Computed values

F at the Σ5 [001] symmetric tilt grain boundary with (310) boundary plane in fcc Cu, solute in place of Cu, solute density per area 2.47 nm⁻²; DFT-r2SCAN; shortest F–Cu interatomic distance 2.06 angstrom; Bader charge on the fluorine solute -0.77 e; change in grain boundary normal expansion with respect to the clean boundary 0.00 angstrom